Simulation summary

rhombohedral Sc2PTe2 in R-3m, no. 166, 2D sheet, 1-layer / rVV10 / formation energy: -1.04 eV/atom